DFT results

| Compound | Symmetry | Case | Method | Remark | Result |
|---|---|---|---|---|---|
| o-ZrO<sub>2</sub> (Pca2₁, polar) with 1.56% of O sites vacant and uncompensated | - | epitaxially constrained to the polar phase's 0% biaxially strained (001) plane, in its own most stable orientation, Zr<sub>32</sub>O<sub>63</sub> cell | PBEsol | not checked against measurements | shortest edge of the pseudocubic cell 5.051 Å; middle edge of the pseudocubic cell 5.061 Å; longest edge of the pseudocubic cell 5.255 Å |
| reduced-density amorphous InGaZnO<sub>4</sub> (ρ = 4.75 g cm⁻³) | - | hydroxyl's O at interstitial H (charge +1) | LAK with a full core hole on r2SCAN geometries | such values missed their lab check; a learned potential made the glass; some sites aren't minima in HSE06; some sites include a lasting rearrangement of the glass | onset of the O K-edge absorption (where the cross-section reaches 0.25 Mb, with 1 eV broadening, calibrated to ZnO's measured peak, mean over the 3 sites where it's bonded to 2 In and 1 Ga) 533.66 eV; onset of the O K-edge absorption (where the cross-section reaches 0.25 Mb, with 1 eV broadening, calibrated to ZnO's measured peak, mean over the 3 sites where it's bonded to 3 In) 533.44 eV; onset of the O K-edge absorption (where the cross-section reaches 0.25 Mb, with 1 eV broadening, calibrated to ZnO's measured peak, mean over the 3 sites where it's bonded to 1 In and 1 Ga) 533.58 eV; onset of the O K-edge absorption (where the cross-section reaches 0.25 Mb, with 1 eV broadening, calibrated to ZnO's measured peak, mean over the 4 sites where it's bonded to 1 In, 1 Ga and 1 Zn) 533.37 eV; onset of the O K-edge absorption (where the cross-section reaches 0.25 Mb, with 1 eV broadening, calibrated to ZnO's measured peak, mean over the 7 sites where it's bonded to 1 In and 2 Zn) 533.32 eV |
| H-covered Ge(111) with one adatom bound to each topmost Ge | - | etch step (*Ge)GeH(OH)2 + H2O(g) → *GeH + GeH(OH)3(g) (H2O breaking the last Ge-Ge back bond), supercell cross-section 1.25 nm² | HSE06-D3(BJ)//r2SCAN+rVV10 | its k-points omit Γ, so the gap may be too wide | computed gap of the thin slab with its surface states (before the step) 1.82 eV; highest occupied level of the slab (before the step, relative to vacuum) -4.92 eV; lowest unoccupied level of the slab (before the step, relative to vacuum) -3.10 eV; computed gap of the thin slab with its surface states (at the transition state) 1.78 eV; computed gap of the thin slab with its surface states (after the step, with any gaseous product gone) 1.82 eV; highest occupied level of the slab (after the step, with any gaseous product gone, relative to vacuum) -4.87 eV |
| gold (100) surface, bare before adsorption, with 11.9 × 10¹⁴ I atoms/cm² adsorbed | - | 1.34 nm^2 surface supercell | RPBE//r2SCAN+rVV10 | a lower structure may exist; a rebuilt layer, which a real surface needn't reach; r2SCAN+rVV10 missed its lab check on level shifts | work function 5.25 eV; change in work function from the unmodified surface 0.40 eV |
| Ta(CH<sub>3</sub>O)<sub>5</sub>(NH)* isomerization to Ta(CH<sub>3</sub>OH)(CH<sub>3</sub>O)<sub>4</sub>N* on ε-TaN(10-11) (N termination) | - | - | rev-vdW-DF2 | this method puts whole depositions too far uphill | reaction energy (each species adsorbed separately) 0.64 eV |
| the gas-phase ligand exchange Hf(CH3O)4 + GeH4 → HfH(CH3O)3 + GeH3OCH3 | - | - | collision-limit rate theory on PW6B95-D3(BJ)//ωB97X-D3(BJ) | not checked against measurements; no saddle was found, and the real rate may be far lower | log10 of an upper bound on the rate constant in cm³ molecule⁻¹ s⁻¹ (100 °C, high-pressure limit) -27.8; log10 of an upper bound on the rate constant in cm³ molecule⁻¹ s⁻¹ (200 °C, high-pressure limit) -23.3; log10 of an upper bound on the rate constant in cm³ molecule⁻¹ s⁻¹ (300 °C, high-pressure limit) -20.4; log10 of an upper bound on the rate constant in cm³ molecule⁻¹ s⁻¹ (400 °C, high-pressure limit) -18.4 |
| amorphous In-Zn oxide (In:Zn = 1:2) | - | O atom (neighbours Zn at 1.96 Å (which has 4 O), Zn at 2.09 Å (4 O), Zn at 2.10 Å (4 O), In at 2.21 Å (5 O); 3.03 Å from the defect) at an O vacancy (charge +2; the missing O was bonded to 4 Zn; nearest metals Zn at 2.0 Å, Zn at 2.4 Å, Zn at 2.8 Å, Zn at 2.8 Å and Zn at 3.1 Å), 1 eV broadening, energy scale calibrated to ZnO's measured peak | r2SCAN with a full core hole | such values missed their lab check; a learned potential made the glass; includes a lasting rearrangement of the glass | onset of the O K-edge absorption (where the cross-section reaches 0.25 Mb) 531.60 eV; centroid of the O K-edge absorption (over 528 to 548 eV) 538.26 eV; peak energy of the O K-edge absorption (1st of 4 peaks) 533.6 eV; peak energy of the O K-edge absorption (2nd of 4 peaks) 537.1 eV; peak energy of the O K-edge absorption (3rd of 4 peaks) 542.7 eV; peak energy of the O K-edge absorption (4th of 4 peaks) 545.1 eV |
| gallium nitride | - | H<sub>i</sub>–Mn<sub>Ga</sub> complex, charge +1, spin 2, about Cs symmetry, nucleus: Mn with 4 N at 1.89 to 2.43 Å, 1 H at 1.94 Å and 2 Ga at 2.72 Å, part of the defect and with the most spin | DD-PBE0 on HSE06 geometries | transition-metal guests' couplings missed their lab check; the orbital term is left out, and may be large | isotropic ⁵⁵Mn hyperfine coupling a 30.7 MHz; axial ⁵⁵Mn hyperfine coupling b (A∥ = a + 2b) 21.4 MHz |
| Pt(CH<sub>3</sub>)<sub>2</sub>(CO)<sub>2</sub> + CH<sub>3</sub>CH<sub>2</sub>OH → Pt(CH<sub>3</sub>CH<sub>2</sub>O)(CH<sub>3</sub>)(CO)<sub>2</sub> + CH<sub>4</sub> protolysis transition state in the gas phase | - | on the singlet potential energy surface | ωB97X-D3(BJ) | - | Pt-C distance (breaking bond) 2.43 Å; Pt-C Mayer bond order (breaking bond) 0.41; H-O distance (breaking bond) 1.27 Å; H-O Mayer bond order (breaking bond) 0.37; Pt-O distance (forming bond) 2.27 Å; Pt-O Mayer bond order (forming bond) 0.27 |
| 4H-silicon carbide | - | Pd<sub>Si</sub>, 4H polytype, charge 0, spin 1, on the hexagonal site of Si, about Cs symmetry, nucleus: C with 4 Si at 1.87 to 1.89 Å, 4.79 Å from the atom with the most spin | r2SCAN on HSE06 geometries | the ground state is unsure; in a test radical the isotropic part was over 25% off the all-electron value | isotropic ¹³C hyperfine coupling a 6.92 MHz; axial ¹³C hyperfine coupling b (A∥ = a + 2b) 1.32 MHz |
| Si(111), with one H on each top Si atom | - | etch step (*Si)2SiBr2 + HBr(g) → (*Si)SiBr3 + *SiH (HBr breaking the Si-Si back bond; once the site has reacted with 1 HBr), 1.15 nm² cell | RPBE//r2SCAN+rVV10 | not checked against measurements | adsorption energy before reaction (negative if bound) 0.04 eV; reaction energy (from the separated reactants to the product, at the best site found) 0.03 eV |
| monoclinic HfO2 | P21/c | vacancy of Hf next to a vacancy of O, on the O site with 3 Hf neighbours at a mean 2.08 Å, net spin 2 μB at charge +2 and 1 μB at charge +1 | r²SCAN | one charge would lose its carrier to a band; such values missed their lab check | effective phonon energy (charge +2, along the +2/+1 configuration coordinate) 25 meV; relaxation energy (charge +1, from the geometry of charge +2) 1.20 eV; Huang Rhys factor (charge +1, from the geometry of charge +2) 32; effective phonon energy (charge +1, along the +2/+1 configuration coordinate) 32 meV; emission width at 0 K (electron capture at charge +2) 0.52 eV |